{"formula": "zinc-blende GaAs", "sg": "F-43m", "case": "As on Ga's site next to interstitial H, charge 0, spin 1/2, about C3v symmetry, nucleus: As with 1 H at 1.56 Å and 3 As at 2.52 Å, part of the defect, 2.52 Å from the atom with the most spin", "xc": "PBEsol on HSE06 geometries", "remark": "this charge is never the stable one; the isotropic part lacks core polarization; in a test radical the isotropic part was over 25% off the all-electron value", "⁷⁵As isotropic hfcc [MHz]": 2226, "⁷⁵As anisotropic hyperfine constant b (A∥ = a + 2b) [MHz]": 15.8}